DFT (LDA) gives a sheet of Hf3S5Se (+1.5% biaxial strain in its plane) a hole eff. mass (directional harmonic avg.) of 0.228 m0.